First-principles data

perovskite SrZrO3 with 1 Sc for Zr and 1 Nb for Zr in 8 formula units, lowest arrangement found, stress-free, space group P-1, pseudocubic axes a ≤ b ≤ c, single domain at 0 K and fixed strain | DFT (LDA) (remark: the same calculation in r2SCAN+rVV10 missed its lab check) | lowest principal static permittivity 35.2 | middle principal static permittivity 35.8 | highest principal static permittivity 39.5